Computed values

PBEsol + Landauer transport predicts that C at the Σ3 (112)[1-10] symmetric tilt grain boundary (coherent twin) in bcc W (interstitial, 1.36 solute atoms per nm²) (remark: the same calculation in r2SCAN missed its lab check on pure metals' clean boundaries; may not be converged) has a specific resistance added to the clean boundary's of -0.002 fΩ m², a specific resistance of 0.962 fΩ m², a mean electron reflection probability of 47.0 % and a Landauer conductance per area of 0.4883 ×10¹⁵ S/m². r²SCAN + Landauer transport gives Ti replacing Sc at the Σ = 11 (113)[1-10] symmetrical tilt grain boundary in Cu3Au-type Al3Sc (boundary loaded with 0.9 solute atoms per nm²) (remark: this method missed its lab check on pure metals' clean boundaries; may not be converged) a specific resistance added to the clean boundary's of -0.020 fΩ m², a specific resistance of 1.72 fΩ m², a mean electron reflection probability of 49.5 % and a Landauer conductance per area of 0.2887 ×10¹⁵ S/m².